Simulation summary

SnSiO4 (Cc), -1.2% uniaxial strain along [010] by rigid-ion Morse (force field) (remark: doubtful: it relaxed to a cell whose proportions differ from the given one's by over 8%) => E(ε) − E(0) 0.608 meV atom⁻¹, σ_uniaxial (tensile > 0) -0.968 GPa
ordered Cd0.8Zn0.2O (R-3m), under biaxial strain of +0.8% in the (0001) plane by PET-OMAD-S (machine-learned potential) => E(ε) − E(0) 1.012 meV atom⁻¹, mean in-plane stress (negative in compression) 1.637 GPa
WZ AlAs, (10-10) in-plane biaxial strain of -3%, no out-of-plane cell relaxation by GFN1-xTB (tight binding) => E(ε) − E(0) 20.10 meV atom⁻¹, mean in-plane stress (negative in compression) -5.054 GPa
ordered HfSn0.5Ge0.5O4 (Immm), under biaxial strain of +1% in the (100) plane by DFT (PBE) => E(ε) − E(0) 2.311 meV atom⁻¹, mean in-plane stress (negative in compression) 3.054 GPa
Au2P3 (C2/m), +1.6% uniaxial deformation along [010], cell otherwise fixed by PET-MAD-S 1.6 (machine-learned potential) => E(ε) − E(0) 2.390 meV atom⁻¹, σ_uniaxial (tensile > 0) 2.461 GPa
Ru2IrCuAl4 (Pmmm), +1.5% biaxial strain in the (100) plane by SevenNet-l3i5 (machine-learned potential) => E(ε) − E(0) 4.814 meV atom⁻¹, mean in-plane stress (negative in compression) 3.782 GPa
Hf2NiFeO6 (R3), under biaxial strain of +3% in the (0001) plane by DFT (PBEsol) (remark: doubtful) => E(ε) − E(0) 21.21 meV atom⁻¹
In6P3As2Sb (P-4m2), -3.6% uniaxial deformation along [110], cell otherwise fixed by DFT (PBEsol) => E(ε) − E(0) 9.480 meV atom⁻¹, σ_uniaxial (tensile > 0) -3.075 GPa
antifluorite Na2Se, under biaxial strain of +1% in the (110) plane by DFT (PBEsol) => E(ε) − E(0) 0.376 meV atom⁻¹, mean in-plane stress (negative in compression) 0.502 GPa
WMoS3Se (Cm), +1.5% biaxial strain in the (100) plane by SevenNet-0+D3(BJ) (machine-learned potential) => E(ε) − E(0) 6.291 meV atom⁻¹, mean in-plane stress (negative in compression) 3.693 GPa
ordered Ga0.8Al0.2P0.2As0.8 (R3m), (0001) in-plane biaxial strain of +2%, no out-of-plane cell relaxation by GFN1-xTB (tight binding) => E(ε) − E(0) 7.917 meV atom⁻¹, mean in-plane stress (negative in compression) 2.627 GPa
ordered SnS1.25Se0.75 (P3m1), under biaxial strain of -3% in the (0001) plane by DFT-LDA => E(ε) − E(0) 20.39 meV atom⁻¹, mean in-plane stress (negative in compression) -4.974 GPa
Ni4CoFe5 (C2/m), +6.75% [010]/[001] shear strain by PET-OMat-S (machine-learned potential) => E(ε) − E(0) 18.88 meV atom⁻¹, shearing stress (τ) 8.024 GPa
As2Se3, two-dimensional crystal, biaxially strained in plane by +2.4% by DFT (PBEsol) => E(ε) − E(0) 5.965 meV atom⁻¹, average in-plane stress σ2D (+ tensile, − compressive) 0.786 N/m
cubic perovskite SnBaO3, under biaxial strain of +2.4% in the (110) plane by rigid-ion Morse (force field) => E(ε) − E(0) 14.87 meV atom⁻¹, mean in-plane stress (negative in compression) 6.814 GPa
ordered Si0.5Ge0.5 (Pmma), under biaxial strain of +2.4% in the (100) plane by DFT (PBE) => E(ε) − E(0) 13.31 meV atom⁻¹, mean in-plane stress (negative in compression) 3.887 GPa
Nb3Ta2TiN6 (Cm), +4.5% [001]/[010] shear strain by PET-MAD-S 1.6 (machine-learned potential) => E(ε) − E(0) 10.09 meV atom⁻¹, shearing stress (τ) 6.669 GPa
ordered Mg0.5Zn0.5O (R3m), (10-10) in-plane biaxial strain of -2.25%, no out-of-plane cell relaxation by rigid-ion Morse (force field) => E(ε) − E(0) 12.06 meV atom⁻¹, mean in-plane stress (negative in compression) -7.587 GPa
BC8 C, (110) in-plane biaxial strain of +2.4%, no out-of-plane cell relaxation by SevenNet-l3i5+D3(BJ) (machine-learned potential) => E(ε) − E(0) 17.60 meV atom⁻¹, mean in-plane stress (negative in compression) 21.33 GPa
ZnMgGeO4 (I2_12_12_1), uniaxial strain ε = -1.2% along [010] by DFT (PBE) => E(ε) − E(0) 0.312 meV atom⁻¹, σ_uniaxial (tensile > 0) -0.550 GPa
ordered Cs0.5K0.5Br0.5I0.5 (P4mm), under biaxial strain of +1% in the (100) plane by PET-OMAD-S (machine-learned potential) => E(ε) − E(0) 0.300 meV atom⁻¹, mean in-plane stress (negative in compression) 0.107 GPa
Mn4Mg3O7 (Immm), (100) in-plane biaxial strain of -3.6%, no out-of-plane cell relaxation by PET-OMat-S (machine-learned potential) => E(ε) − E(0) 31.99 meV atom⁻¹, mean in-plane stress (negative in compression) -14.28 GPa
A-type Lu2O3 (P-3m1), (0001) in-plane biaxial strain of +1.5%, no out-of-plane cell relaxation by PET-OMat-S (machine-learned potential) => E(ε) − E(0) 7.220 meV atom⁻¹, mean in-plane stress (negative in compression) 5.796 GPa
TaSiC2 (P3m1), -4.5% uniaxial strain along [11-20], other dimensions held by PET-OMat-S (machine-learned potential) => E(ε) − E(0) 29.16 meV atom⁻¹, σ_uniaxial (tensile > 0) -17.32 GPa